Computed values

Formula	System	Method	Remark	Result
amorphous In-Zn oxide (In:Zn = 2:1)	In atom (neighbours O at 2.08, 2.12, 2.15 and 2.15 Å; H at 1.85 Å; nearest metal Zn at 3.13 Å; 1.85 Å from the defect) at an O vacancy holding two H (charge 0; as two H on metals; the missing O was bonded to 2 In and 2 Zn; nearest metals Zn at 2.1 Å, In at 2.3 Å, In at 2.5 Å, In at 3.0 Å and Zn at 3.3 Å)	HSE06 on r2SCAN geometries	such values missed their lab check, which had only other elements; a learned potential made the glass; includes a lasting rearrangement of the glass	C_Q (e²qQ/h) of ¹¹⁵In 251 MHz; EFG asymmetry parameter η 0.31
amorphous ternary oxide containing indium and zinc in a mole ratio of 5 to 1	In atom (bonded to 5 O at 2.09 to 2.16 Å) (the lower in coupling of 2 such), non-defective cell, melt-quench realization 4	LAK on r2SCAN geometries	such values missed their lab check, which had only other elements; a learned potential made the glass	C_Q (e²qQ/h) of ¹¹⁵In -184 MHz